At the r2SCAN+rVV10 level, the reaction Bi (adatom) + Si (top layer) → Bi (top layer) + Si (adatom) (incorporation of an adatom) on adsorbate-free Si(001)-(2×1) strained biaxially by +1.5% in the surface plane (A = 2.44 nm² per surface cell) (remark: includes a change in the dimers' buckling and spins) shows an average Bi adatom–substrate bond length of 2.67 angstrom.